{"compound": "diamond cubic Si", "space_group": "Fd-3m", "system": "C on Si's site next to interstitial H, charge 0, spin 1/2, about C3v symmetry, nucleus: Si with 4 Si at 2.35 to 2.36 Å, 5.68 Å from the atom with the most spin, mean of 3 alike", "method": "DFT-HSE06", "remark": "the isotropic part lacks core polarization", "²⁹Si HFC A_xx (principal value of smallest magnitude) [MHz]": -21.7, "²⁹Si principal hyperfine coupling constant (intermediate in magnitude) [MHz]": -22.2, "largest-magnitude principal value of the ²⁹Si hyperfine tensor [MHz]": -28.9}